Calculated properties

NbSb2 in C2/m by r2SCAN → theoretical band gap with SOC 0.00 eV
CsAu5Ga9 in P63/mmc by r2SCAN → PDOS(E_F) of gold 5d orbitals per eV per atom of Au 0.099, PDOS(E_F) of gallium 4s orbitals per eV per atom of Ga 0.082, PDOS(E_F) of gallium 4p orbitals per eV per atom of Ga 0.37
BaCu₄As₂ (barium copper arsenide) in R3̄m, No. 166 by r2SCAN → DOS(E_F) 0.22 per eV per atom
C₃₄H₂₈CoN₄O₁₀ in P1̄, No. 2 by r2SCAN+rVV10 → m*_h (∥ [011]) 6.7 m₀
ThRhGa intermetallic in P6̄2m, No. 189 by r2SCAN → stiffness coefficient c11 167 GPa, stiffness coefficient c12 85.9 GPa, stiffness coefficient c13 114 GPa, stiffness coefficient c33 203 GPa, stiffness coefficient c44 46.8 GPa
Co₃Ni₂Ir₄ intermetallic in C2/m, No. 12 by r2SCAN → occupation n_3d per Co atom 7.6, mean energy of the filled cobalt 3d states measured from the Fermi level -2.88 eV, occupation n_3d per Ni atom 8.7, mean energy of the filled nickel 3d states measured from the Fermi level -2.28 eV, occupation n_5d per Ir atom 8.0, mean energy of the filled iridium 5d states measured from the Fermi level -3.84 eV
AgCu(SeO₄)₂ in P1̄, No. 2 by r2SCAN → energy offset ΔE to the next same-spin valence band 0.02 eV
ZnTi₅N₆ (zinc titanium nitride) in C2/m, No. 12 by r2SCAN → free-carrier plasma frequency 4.75 eV, root-mean-square Fermi velocity 4.78 ×10⁵ m/s, ρ_0 × λ 11.2 ×10⁻¹⁶ Ω m², min. plasma freq. 3.65 eV, largest principal plasma frequency 5.71 eV, ρ_0λ along the best axis 8.00 ×10⁻¹⁶ Ω m²